Computed values

Formula, Space group, Method, Remark, Formation energy [eV per atom]
ordered GaTe0.5Se0.5, "P2/m, No. 10", rev-vdW-DF2, -, -0.43
Ag2SnTe3, Fdd2, GGA-PBEsol, -, -0.07
MoIr6Ga, "P4/mmm, No. 123", r²SCAN, -, -0.29
SnGa4S7, Pc, LAK, doubtful: it includes the strain energy of another functional's geometry, -0.87
V3GaN, "Cmcm, No. 63", mBEEF, doubtful: it includes the strain energy of another functional's geometry, -0.73
ZrNbTe4, "C2/m, No. 12", MACE-MPA-0 (machine-learned potential), doubtful: it includes the strain energy of another functional's geometry, -0.66
Pb4Cd3Te3Se4, "Cm, No. 8", GGA-PBEsol, -, -0.40
Mo2Ir3Pt3, "Pm, No. 6", MACE-MPA-0 (machine-learned potential), -, -0.24
ordered Mg0.5Zn0.25Hg0.25Se, "Cm, No. 8", MS1, doubtful: the cell isn't fully relaxed, -0.89
ordered HfSi0.5Ge0.5O4, "I-4m2, No. 119", r²SCAN, -, -3.20
Cd6SSe2Te3, "Cm, No. 8", LDA, doubtful: it includes the strain energy of another functional's geometry, -0.41
Li3Ca3Zn5Sn, Imm2, PET-MAD-S 1.6 (machine-learned potential), -, -0.21
ordered Cd0.8Hg0.2S0.4Se0.6, "Cm, No. 8", PET-MAD-S 1.6 (machine-learned potential), -, -0.67
Ta2CoIrGe2, "Pmc21, No. 26", PET-OMat-S (machine-learned potential), -, -0.43
ordered BaSn0.5Si0.25Ge2.25, "Cm, No. 8", PET-MAD-S 1.6 (machine-learned potential), -, -0.35
KAgReBr6, "P312, No. 149", MACE-MPA-0 (machine-learned potential), -, -0.80
Cd2SnO4, Pbam, HSE, -, -1.35
Sr4Pd3AuZn4, "Pm, No. 6", r2SCAN+D3(BJ), -, -0.57
Ti2WCo3AlGe2, Pm, r²SCAN, doubtful, -0.27
LaVNiP2, "I-4m2, No. 119", r2SCAN+rVV10, doubtful: it includes the strain energy of another functional's geometry, -1.13
Au4Cu2Li3, "C2/m, No. 12", PET-OMAD-S (machine-learned potential), -, -0.31
Ag2In3, P4/mbm, vdW-DF-cx, doubtful: it includes the strain energy of another functional's geometry, 0.05
ScIn2N3, "Immm, No. 71", PET-OMat-S (machine-learned potential), -, -0.44
ordered BaMgAl0.5Ga0.5, "Imma, No. 74", PET-OMAD-S (machine-learned potential), -, -0.22